{"formula": "Lu5W2N5", "sg": "I4/mmm", "xc": "r2SCAN meta-GGA", "modulus of rigidity [GPa]": 147, "elastic modulus (E) [GPa]": 355}
{"formula": "CsBeAlTe3", "sg": "C2/c", "xc": "r2SCAN+rVV10", "modulus of rigidity [GPa]": 13, "elastic modulus (E) [GPa]": 35}
{"formula": "ZnAl3GeN5", "sg": "P1", "xc": "r2SCAN meta-GGA", "modulus of rigidity [GPa]": 119, "elastic modulus (E) [GPa]": 299}
{"formula": "LiMgB3C3", "sg": "R-3c", "xc": "r2SCAN meta-GGA", "modulus of rigidity [GPa]": 106, "elastic modulus (E) [GPa]": 260}
{"formula": "CoRuGa2", "sg": "Fm-3m", "xc": "r2SCAN meta-GGA", "modulus of rigidity [GPa]": 96, "elastic modulus (E) [GPa]": 247}
{"formula": "Ti2Si", "sg": "I4/mcm", "xc": "DFT (PBEsol)", "modulus of rigidity [GPa]": 106, "elastic modulus (E) [GPa]": 257}
{"formula": "NaCuO", "sg": "I4/mmm", "xc": "r2SCAN meta-GGA", "modulus of rigidity [GPa]": 24, "elastic modulus (E) [GPa]": 64}
{"formula": "BaCaSn2", "sg": "Pmn21", "xc": "r2SCAN meta-GGA", "modulus of rigidity [GPa]": 22, "elastic modulus (E) [GPa]": 54}
{"formula": "Ra3LaPd4", "sg": "P2_1/m", "xc": "r2SCAN meta-GGA", "modulus of rigidity [GPa]": 14, "elastic modulus (E) [GPa]": 36}
{"formula": "Ti2Ru8AlSi5", "sg": "P4/mmm", "xc": "r2SCAN meta-GGA", "modulus of rigidity [GPa]": 133, "elastic modulus (E) [GPa]": 343}
{"formula": "Lu2TaS6", "sg": "P-31m", "xc": "r2SCAN+D4", "modulus of rigidity [GPa]": 14, "elastic modulus (E) [GPa]": 38}
{"formula": "SrPd4B", "sg": "P6/mmm", "xc": "r2SCAN meta-GGA", "modulus of rigidity [GPa]": 48, "elastic modulus (E) [GPa]": 129}